First-principles data

HSE06 ΔSCF on r2SCAN+rVV10 geometries gives a surface O atom (bonded to 2 H and 2 La; donating an H bond to O; 0.2 Å below the adsorbate-free surface's top heavy atom) beside reacted Cl2 (split into 2 × Cl (on La)) on hydroxylated (0001) slab of hexagonal La2O3 (OH coverage: 10.0 nm⁻²) (surface coverage 0.83 nm⁻²) (remark: its lab check passed, but had no case like this; one of several forms of this termination; the surface is metastable, as it has a lower form; the substrate's O line converged slowly; other products may be lower; a little less sure, as it converged slowly) a ΔEB(O 1s) relative to the substrate line of 4.97 eV.
LAK ΔSCF on r2SCAN geometries gives an O atom (neighbours Ga at 1.85 Å (which has 4 O), Zn at 1.91 Å (4 O), In at 2.11 Å (5 O)) in non-crystalline In–Ga–Zn oxide with [In]:[Ga]:[Zn] = 1:1:4 (quenched, defect-free, sample ID 5) (remark: not checked against measurements; a learned potential made the glass) an EB(O 1s) − ⟨EB(O 1s, defect-free film)⟩ of -0.41 eV.
PBEsol ΔSCF on HSE06 geometries predicts that an O atom (bonded to 1 H at 0.98 Å, 1 Zn at 1.97 Å, 1 Ga at 1.98 Å and 1 In at 2.45 Å; bonded to the added H; 1.6 Å into the amorphous In3GaZn2O8 from the interface) at an In vacancy with added 2 H (charge +1; 1.5 Å into the amorphous In3GaZn2O8 from the interface) in a stack of a-Al2O3/a-In3GaZn2O8 stack (remark: atoms' shifts narrowly missed their lab check; one small model of the interface; includes a wider rearrangement of the stack) has an O 1s binding energy shift relative to the average inside the defect-free amorphous In3GaZn2O8 of 1.69 eV, an O 1s initial-state shift with respect to the average binding energy in the interior of the amorphous In3GaZn2O8 without the defect of 0.78 eV and a ΔBE(O 1s), final-state component, w.r.t. avg. BE inside defect-free a-In3GaZn2O8 of 0.91 eV.
HSE06 ΔSCF on r2SCAN geometries predicts that an O atom (neighbours Zn at 1.93 Å (which has 4 O), Ga at 2.01 Å (5 O), Ga at 2.09 Å (5 O), In at 2.16 Å (5 O); 2.53 Å from the defect) at an O vacancy holding one H (charge +1; as H on metal; the missing O was bonded to 2 In, 1 Ga and 1 Zn; nearest metals Ga at 2.1 Å, In at 2.2 Å, Zn at 2.3 Å, In at 2.9 Å and Ga at 3.5 Å) in non-crystalline In–Ga–Zn oxide with [In]:[Ga]:[Zn] = 2:3:1 (remark: not checked against measurements; a learned potential made the glass; without the cell's charged background, about 0.2 eV higher per unit of positive charge) has an EB(O 1s) − ⟨EB(O 1s, defect-free film)⟩ of 0.30 eV.